polar orthorhombic (Pca21) Hf0.5Zr0.5O2 with S on 1.56% of the anion sites, stress-free, one quasi-random Hf16Zr16O63S cell, uniform polarization reversal with the polar and spacer layers swapping roles by DFT (r2SCAN) (remark: not checked against measurements) => energy of the reversed state relative to the start, with the dopants left in place 20.9 meV per formula unit, spontaneous polarization (half the charge switched along c) 50.8 μC/cm²
In-Zn-O in the amorphous phase (In:Zn at. ratio 1:2), Zn atom (bonded to 4 O at 1.88 to 2.06 Å), sample 4, generated by quenching, no defect introduced by LAK on r2SCAN geometries (remark: such values missed their lab check; a learned potential made the glass) => quadrupole coupling C_Q of ⁶⁷Zn -18.5 MHz
SiH3(NMe2) adsorbed on AlN(10-10), with one OH on each top Al and one H on each top N, non-dissociative adsorption, θ = 1.08 nm⁻² by ωB97M-V//r2SCAN+rVV10 (remark: not checked against measurements; the surface is metastable, as it has a lower form) => adsorption energy (negative if bound) -0.56 eV
the aqueous cleavage of the Si-Si bond of Si(OH)3-SiH2OH (a cluster model of silicon) by F⁻, 3 further explicit waters, etchant at 1 mol/L, associative path by ωB97M-V/C-PCM//B3LYP-D4 (remark: this method missed its lab check) => Gibbs energy of the second intermediate relative to the separated reactants (with the bond broken and a new group on the center, 25 °C) 14.8 kJ/mol, Gibbs energy of the third transition state relative to the separated reactants (H transfer, 25 °C) 19.6 kJ/mol
β-Si<sub>3</sub>N<sub>4</sub>(0001) surface terminated with 6.0 NH<sub>2</sub> and 6.0 NH per nm², band of the wag of CH2 bonded to C and N (mixed with the umbrella of CH3 bonded to C; 2 modes per cell) at the reacting site before the step N-Hf(NH2)(NEtMe)2* + NH3 → N-Hf(NH2)2(NEtMe)* + HNEtMe (earlier: Hf(NEtMe)4 binds at N-H and loses NEtMe as HNEtMe, then NH3 replaces the grafted group's NEtMe with NH2, releasing HNEtMe), 1.5 nm² surface cell by rev-vdW-DF2 (remark: not checked against measurements) => infrared intensity (per cell, field normal to the surface) 1.3 km/mol
amorphous In-Zn oxide (In:Zn = 2:1), O atom (bonded to 4 In; 3.72 Å from the defect) at an O vacancy (charge +2; the missing O was bonded to 3 In; nearest metals In at 2.3 Å, In at 2.7 Å, In at 2.8 Å, Zn at 2.9 Å and Zn at 3.0 Å) by DFT (r2SCAN) (remark: not checked against measurements; a learned potential made the glass; includes a lasting rearrangement of the glass; without the cell's charged background, about 0.2 eV higher per unit of positive charge; with the core hole its sign may differ) => initial-state O 1s binding-energy shift (relative to its element's mean in the defect-free film) 0.31 eV, initial-state O 1s binding-energy shift (relative to the same atom without the defect) 0.20 eV
pristine Mo(110), ordered monolayer of the carboxylic acid C12H25NO2 (R-COOH → RCOO* + ½ H2, R = 11-aminoundecyl), coverage 3.58 molecules nm⁻², 1 per surface cell by rev-vdW-DF2 (remark: this kind of calculation missed its lab check; such tilts were far too large; a carboxylate has bent over, and binds through its carbon too) => tilt of the tails from the surface normal 52 degrees
monoclinic ZrO<sub>2</sub> (space group P2<sub>1</sub>/c, #14), substitutional iron impurity at the zirconium site, total magnetization (μB): 5 for q = -1, 4 for q = -2 by DD-r2SCAN (remark: the host also self-traps holes; such values missed their lab check) => vertical emission energy if radiative (hole capture at charge -2) 2.99 eV, vertical photoionization energy (hole release from charge -1) 4.94 eV